First-principles data

[scalar-relativistic LDA] isolated neutral Zn–Sr atom pair, head-on approach along the lowest potential curve found, at the stated c.m. energy (remark: not checked against measurements): classical turning point at 1000 eV = 0.604 Å, classical turning point at 3000 eV = 0.4209 Å
[r²SCAN+rVV10] an antiparallel bilayer of CdBr2 on InSe sliding from AbbA BaC to AbbA CbA stacking, sites lettered from the bottom, anions in capitals, strained to a common lattice (remark: not checked against measurements): sliding barrier (out of AbbA BaC stacking) = 16.19 meV per unit cell, sliding barrier per area (out of AbbA BaC stacking) = 1.174 meV/Å², sliding barrier (out of AbbA CbA stacking) = 14.85 meV per unit cell, peak interlayer shear stress (out of AbbA BaC stacking) = 250 MPa
[HSE06-D3(BJ)//r²SCAN+rVV10] clean Si(111)-2×2 adatom surface, reaction SiH4(g) → SiH3* + H* (dissociative adsorption; SiH3 goes to the Si rest atom and H to the Si adatom) at an adatom and the nearest rest atom (bare Si and bare Si), periodic surface cell, 1.54 nm² (remark: r2SCAN+rVV10 missed its lab check on barriers): transition-state energy relative to the adsorbed state = 0.73 eV, transition-state energy relative to the separated reactants = 0.37 eV, reverse barrier height Eb,rev = 2.50 eV, effective energy barrier (largest climb from any state to any later state on the path) = 0.73 eV
[scalar-relativistic Hartree-Fock] isolated neutral S–As atom pair, lowest state found, referenced to the free atoms (remark: not checked against measurements): energy relative to the separated atoms at R = 1.1 Å = 60.55 eV, energy relative to the separated atoms at R = 1.2 Å = 39.09 eV, energy relative to the separated atoms at R = 1.3 Å = 24.23 eV, energy relative to the separated atoms at R = 1.4 Å = 14.20 eV, energy relative to the separated atoms at R = 1.5 Å = 7.626 eV, energy relative to the separated atoms at R = 1.6 Å = 3.462 eV
[r²SCAN] a-InGaZnO (In:Ga:Zn = 1:1:2), Zn atom (bonded to 4 O; 3.35 Å from the defect) at an O vacancy (charge +2; the missing O was bonded to 1 In, 1 Ga and 2 Zn; nearest metals Zn at 1.8 Å, In at 2.3 Å, Zn at 2.5 Å, Zn at 3.0 Å and Ga at 3.1 Å) (remark: not checked against measurements; a learned potential made the glass; includes a lasting rearrangement of the glass; without the cell's charged background, about 0.2 eV higher per unit of positive charge; with the core hole its sign may differ): Zn 1s BE shift (initial state only) vs. mean Zn BE of the defect-free film = 0.13 eV, initial-state contribution to the Zn 1s binding energy shift, referenced to the same atom with no defect present = 0.30 eV
[scalar-relativistic ωB97M-V] an isolated pair of neutral K and Cr atoms, lowest electronic state found, relative to the separate atoms (remark: not checked against measurements): energy relative to the separated atoms at R = 1.8 Å = 3.619 eV, energy relative to the separated atoms at R = 2 Å = 1.670 eV, energy relative to the separated atoms at R = 2.2 Å = 0.586 eV, energy relative to the separated atoms at R = 2.4 Å = -0.077 eV, energy relative to the separated atoms at R = 2.6 Å = -0.490 eV, energy relative to the separated atoms at R = 2.8 Å = -0.730 eV
[HSE06] polar orthorhombic (Pca21) ZrO2 with S on 6.25% of the anion sites, mechanically free, Zr₃₂O₆₀S₄ cell, monodomain, long axis as 1, polarization as 3, sign of P taken from the fluorite reference (remark: not checked against measurements): piezoelectric charge coefficient (d33) = -2.6 pm/V, piezoelectric charge coefficient (d31) = -1.6 pm/V, piezoelectric charge coefficient (d32) = -5.2 pm/V, piezoelectric charge coefficient (d15) = -5.0 pm/V, piezoelectric charge coefficient (d24) = 8.3 pm/V, clamped-film piezoelectric coefficient d33,f along c = -4.94 pm/V
[r²SCAN] wurtzite AlN (No. 186), complex of a silicon substitutional on aluminum and a nitrogen self-interstitial, lowest-energy configuration for each charge state (remark: the pair may not be bound; not checked against measurements): (2+/+) thermodynamic transition level above the valence band edge = 0.79 eV, rate of change with pressure of ET − EV for the (+2/+1) level = -13 meV/GPa, pressure coefficient of the (+2/+1) transition level relative to the conduction band, as depth below the CBM = 55 meV/GPa
[ωB97X-D3(BJ)] gaseous GeCl3(NEtMe)⁻, doublet, anion of: trichloro(ethylmethylamino)germane: shortest distance from the central germanium atom to a ligand chlorine atom = 2.257 Å, longest center-to-ligand Ge–Cl distance = 2.387 Å, distance between Ge and N = 1.856 Å, narrowest Cl–Ge–Cl angle = 99 deg, largest Cl–Ge–Cl bond angle = 148 deg, minimum bond angle θ(Cl–Ge–N) = 99 deg
[r²SCAN with semicore states] amorphous InGaZnO4 (cooled at 270 K/ps), O atom (bonded to 1 In, 2 Ga and 1 Zn at 1.91 to 2.25 Å), defect-free, quenched sample 5 (remark: such values missed their lab check; a learned potential made the glass; the sign means little, as η is near 1): electric quadrupole coupling constant C_Q of the O-17 nucleus = -2.24 MHz
[B2GP-PLYP-D3(BJ)//ωB97X-D3(BJ)] gas-phase dissociation RhMe(CO)4 → RhMe(CO)3 + CO (remark: not checked against measurements): bond dissociation energy (BDE) at 0 K = 0.74 eV
[transition-state theory on r²SCAN+rVV10] Si₀.₅Ge₀.₅(100)(2×1) at 1 ML Cl coverage (one Cl on each dimer atom), reaction SiH4 → SiH3* + H* (opening one of the surface's Si-Ge bonds), 1.22 nm² surface unit cell, gas-phase pressure of 10 Pa (remark: this method missed its lab check on sticking probabilities; one random arrangement of the alloy; with estimated vibrations): base-10 logarithm of the Arrhenius A factor for reaction from the adsorbed precursor state in s⁻¹ at 250 °C = 10.6, log10 of the rate constant from the adsorbed state in s⁻¹ at 250 °C = -8.2
[PBEsol on rescaled r²SCAN geometries] Hf (No. 194), oxygen interstitial defect, ground-state site, O–Hf coordination number 6, oxygen uptake from H₂O with H₂ evolution (remark: the same calculation in r2SCAN missed its lab check on heats of solution): heat of solution without zero-point correction = -3.05 eV, impurity solution energy after r2SCAN zero-point correction = -3.28 eV
[LDA] polar orthorhombic (Pca21) HfO₂ with Gd on 12.5% of the cation sites and Nb on 12.5% of the cation sites, fully relaxed Hf₂₄Gd₄Nb₄O₆₄ supercell, one special quasi-random structure (remark: not checked against measurements; 4f levels left out): calculated VBM–CBM gap (counting any defect levels) = 3.03 eV
[ωB97X-D3(BJ)] gas-phase adduct of TaCl₅ with CH₃OH preceding protonolysis to Ta(CH₃O)Cl₄ and HCl, multiplicity: singlet: d(Ta–Cl) for the bond broken by the reaction = 2.35 Å, tantalum-chlorine bond order from Mayer analysis for the bond that the reaction breaks = 1.04, d(H–O) for the bond broken by the reaction = 0.97 Å, hydrogen-oxygen bond order from Mayer analysis for the bond that the reaction breaks = 0.92, Ta–O distance (bond formed in the reaction) = 2.27 Å, bond order (Mayer) of the Ta–O bond formed on going from reactants to products = 0.37
[LAK on r²SCAN geometries] F-43m GaAs containing 8.1×10²⁰ cm⁻³ of Se_As defects (3.7% of As sites), neutral dopants in a periodic supercell, undoped r2SCAN lattice parameters, without SOC (remark: not checked against measurements; the Fermi level is uncertain; the sampled k-points may miss some valleys): Fermi energy measured from the bottom of the conduction band = 0.713 eV
[PBE0-D3(BJ)//ωB97X-D3(BJ)] gas-phase dissociation AlBr3(NHMe2) → AlBr3 + HNMe2 (remark: not checked against measurements): bond dissociation energy (BDE) at 0 K = 1.83 eV
[CCSD(T)//ωB97X-D3(BJ)] gas-phase ion-pair process e⁻ + SiF(OSiH₃) → SiF⁺ + SiH₃O⁻ + e⁻ (remark: not checked against measurements): thermodynamic energy threshold E_thr at 0 K = 9.83 eV
[transition-state theory on RPBE//r²SCAN+rVV10] adsorbate-free β-Si₃N₄(101̄0), etch step HF(g) → F (on 1 Si) + H (on 1 N), with the surface's N-Si parted (HF splitting its H-F bond, starting over Si and N), supercell cross-section 1.32 nm² (remark: not checked against measurements): base-10 logarithm of the first-order rate constant in s⁻¹ for reaction of the adsorbed reactant at 25 °C = 11.5, base-10 logarithm of the first-order rate constant in s⁻¹ for reaction of the adsorbed reactant at 250 °C = 11.9, base-10 logarithm of the first-order rate constant in s⁻¹ for reaction of the adsorbed reactant at 600 °C = 12.0
[CCSD(T)//ωB97X-D3(BJ)] loss of Cl⁻ from HfCl₂Br₂ on gas-phase electron attachment to leave neutral HfClBr₂ (remark: not checked against measurements): thermodynamic energy threshold E_thr at 0 K = 1.67 eV
[r²SCAN with HSE06 band edges] alpha-quartz SiO₂ (No. 154), cerium substitutional on silicon, under the most favourable growth conditions for the dopant, Δμ_Ce = -6.16 eV and Δμ_Si = -4.05 eV relative to the elemental phases (remark: not converged with the cell's size; an unsure finite-size correction; not checked against measurements): defect formation energy at the valence band maximum (q = +2) = 1.54 eV
[r²SCAN with half a core hole] amorphous In-Ga-Zn oxide (In:Ga:Zn = 10:1:1), O atom (neighbours In at 2.08 Å (which has 5 O), In at 2.20 Å (5 O), In at 2.27 Å (6 O)), defect-free, quenched sample 1, 1 eV broadening, energy scale calibrated to ZnO's measured peak (remark: such values missed their lab check; a learned potential made the glass): rising-edge energy at 0.25 Mb in the O K-edge absorption spectrum = 530.90 eV, absorption-weighted mean photon energy ⟨E⟩ at the O K edge from 528 to 548 eV = 538.03 eV, location of the 1st of 4 maxima in the O K-edge absorption cross-section = 533.0 eV, energy of the 2nd of 4 peaks in the O K-edge XANES = 538.3 eV, photon energy at the 3rd of 4 O K-edge absorption maxima = 543.6 eV, O K-edge XAS peak position (4th of 4 peaks) = 546.2 eV
[optB88-vdW//r²SCAN+rVV10] bare Mo(110) surface, Mo(CO)6 adsorbed on a full inhibitor layer of butylamine (bound by BuNH2 → C4H10N* + ½ H2; 5.9 per nm²), less one molecule per cell,, simulation cell cross-section 1.54 nm² (remark: not checked against measurements; it binds more strongly between the inhibitors; its electronic state is in doubt): E_ads of the molecule (negative = bound) = -0.66 eV
[r²SCAN+rVV10//rev-vdW-DF2] reaction Ir(acac)(CO)2* → Ir(CH3C(O)CC(CH3)O)(CO)2* + H* on Ir(111) precovered with 5.6 CO per nm², 1.61 nm² cell, acac: acetylacetonate (remark: this method puts whole depositions too far uphill): reaction energy E_rxn, non-interacting separate adsorbates = -0.50 eV